formula; case; theory; remark; specific resistance added to the clean boundary's [fΩ m²]; specific resistance [fΩ m²]; mean electron reflection probability [%]; Landauer conductance per area [×10¹⁵ S/m²]
Ni at the Σ5 (310)[001] symmetric tilt boundary in body-centred cubic Mo; on Mo sites, solute coverage 3.19 atoms/nm²; r2SCAN + Landauer transport; "this method missed its lab check on pure metals' clean boundaries; the solute changed the boundary's structure"; 0.185; 0.852; 51.1; 0.6002
C at the asymmetric 35.4° grain boundary (1 -4 1)/(-11 -4 5) (Σ27) in fcc Cu; most stable arrangement found, 4.92 solute atoms per nm²; PBEsol + Landauer transport; "the same calculation in r2SCAN missed its lab check on pure metals' clean boundaries; a lower structure may exist"; 0.429; 0.597; 40.4; 0.6761
Al at the (11-23)[1-100] symmetric tilt grain boundary in hcp Ru; on Ru sites, solute coverage 1.21 atoms/nm²; LAK + Landauer transport; "the same calculation in r2SCAN missed its lab check on pure metals' clean boundaries; may not be converged"; -0.011; 0.646; 53.0; 0.8215
N solute at the Σ9 (221)[1-10] STGB in fcc Rh; interstitial impurity, 1.15 impurity atoms per nm²; r2SCAN + Landauer transport; "this method missed its lab check on pure metals' clean boundaries; may not be converged"; 0.031; 0.436; 49.6; 1.139
C segregated at the fcc Ir Σ5 (310)[001] symmetric tilt GB; interstitial impurity, 1.07 impurity atoms per nm²; LAK + Landauer transport; "the same calculation in r2SCAN missed its lab check on pure metals' clean boundaries; may not be converged"; -0.008; 0.811; 62.0; 0.7645